Calculated properties

| compound | symmetry | functional | remark | result |
|---|---|---|---|---|
| KCu2Cl4F | P-1 | DFT-r2SCAN | - | atomic volume 22.8 Å³/atom |
| Au4PCl | Cmcm | r2SCAN+rVV10 | - | atomic volume 21.6 Å³/atom |
| Ni4SbAs3 | P21/m | DFT-r2SCAN | - | ΔEf -0.26 eV per atom |
| Sr2YCoO5 | P4/mmm | r2SCAN+U | the magnetic order is undecided | maximum local moment m_max 2.07 μB; Js 0.00 T; unsigned degree of spin polarisation at EF 0.00 %; ferromagnetic stabilization energy relative to the lowest competing magnetic order -1 meV per magnetic atom |